magnesium pyrovanadate (Mg₂V₂O₇) (P1̄), biaxial ε∥ = -3%, (010) plane; DD-r2SCANH; theoretical electronic band gap 5.39 eV
VNi₂Al₃ (P4/mmm); r²SCAN; unit cell dimension a 2.779 angstrom; unit cell dimension c 9.725 angstrom; volumetric mass density 5.510 g/cm³; mean nearest-neighbour distance 2.507 angstrom; average bond length from Al to its 13 closest atoms 2.655 angstrom
In₅GaP₆ (P31m); SCAN (remark: doubtful: it includes the strain energy of another functional's geometry); heat of formation -0.34 eV atom⁻¹
Sc₃AlGeO₈ (Cm); LDA (remark: doubtful: it includes the strain energy of another functional's geometry); alloy formation enthalpy from the C2/m parent compounds Al₄GeO₈ and Sc₄GeO₈ 44.94 meV/atom
La₃ZrO (Pm3̄m); HSE06 (remark: doubtful: it includes the strain energy of another functional's geometry); heat of formation -1.04 eV atom⁻¹
V3Mo5 (P4/mmm), -1% biaxial strain in the (001) plane; SevenNet-0 (machine-learned potential); wavenumber of the lowest-lying optical phonon at the Brillouin zone centre (negative if imaginary) 46.90 cm⁻¹
CsYIn2I4Br2 (P1), +1% uniaxial strain along [001]; r²SCAN (remark: without LO-TO splitting); ω_max(Γ) 176 cm⁻¹
cristobalite-type boron arsenate (I4̄), biaxial ε∥ = +2.4%, (110) plane; PET-MAD-S 1.6 (machine-learned potential); wavenumber of the lowest-lying optical phonon at the Brillouin zone centre (negative if imaginary) 198.9 cm⁻¹; κl,avg (300 K) 41.08 W/(m·K); lattice thermal conductivity perpendicular to the c axis at 300 K 42.85 W/(m·K); c-axis lattice thermal conductivity at 300 K 37.53 W/(m·K); mean κ_lat of the monoisotopic crystal at T = 300 K 41.20 W/(m·K)